Calculated properties

When A15 niobium-germanium ((111) in-plane biaxial strain of -0.5%) is calculated with DFT (PBEsol) (remark: doubtful: the cells may differ in a second way, such as a distortion that only some of them made, so their differences needn't come from the stated change), the D(E) averaged from about 0.2 eV below to about 0.2 eV above E_F is 1.327 states/eV per atom, the E_strain is -0.070 meV per atom and the average in-plane normal stress (+ tensile, − compressive) is -0.893 GPa.

We ran DFT (r2SCAN) on BaRu2AsP (I4mm, tetragonal) and found that its E_f is -0.95 eV/atom.

When WIrCo2 intermetallic (Cmcm, orthorhombic) ((010) in-plane biaxial strain of +0.8%) is calculated with DFT (PBEsol), the calculated band gap E_g is 0.00 eV.

When K3TaSeTe3 (R3m) (+1% uniaxial strain along [0001]) is calculated with DFT (PBEsol), the conduction-band effective mass is 0.93 m0.

We ran rev-vdW-DF2 on TeAsBr (P3m1, trigonal) and found that its E_f is -0.37 eV/atom.

When Mo2Se3Te (P-6m2, hexagonal) is calculated with HSE06+D3(BJ) (remark: doubtful: it includes the strain energy of another functional's geometry), the E_f is -0.61 eV/atom.

We ran DFT (PBEsol) on coesite (silicon dioxide) (uniaxially strained by -0.8% along [001]) and found that its conduction-band effective mass is 0.47 m0. In the lab, SiO2 (amorphous) shows an electron mass of 0.5 m_e (film, tunnelling effective mass, thermally grown thin oxide, Fowler-Nordheim tunnelling).

When Zr4VC4 (zirconium vanadium carbide) (I4/m, tetragonal) is calculated with PBEsol+DMFT, the largest lasting magnetic moment of any d shell in the paramagnetic regime is 0.595 μB, the largest instantaneous d-shell magnetic moment is 1.880 μB and the mass enhancement m*/m is 1.346.

When NiCu6 intermetallic (Fmmm, orthorhombic) is calculated with DFT (r2SCAN) (remark: doubtful: the cells may differ in a second way, such as a distortion that only some of them made, so their differences needn't come from the stated change), the average nearest-neighbour interatomic distance is 2.438 Å.

We ran HSE12s on W3VCrN5 (tungsten vanadium chromium nitride) (R3m, rhombohedral) (P = 4.5 GPa) (remark: not the ground state) and found that its calculated band gap E_g is 0.00 eV.

When C2H6Se6 (P21/c) (-1.5% uniaxial strain along [010]) is calculated with r2SCAN+D3(BJ)+SOC, the harmonic average of the effective mass of holes over crystal directions is 1.826 m0, the E_strain is 0.116 meV per atom and the σ (uniaxial, tension positive) is -0.139 GPa.

When Ti4NbCo5 intermetallic (P4/mmm, tetragonal) (P = 16 GPa) is calculated with DFT (r2SCAN) (remark: doubtful), the D(E) averaged from about 0.2 eV below to about 0.2 eV above E_F is 0.704 states/eV per atom and the maximum site-projected spin moment is 1.126 μB.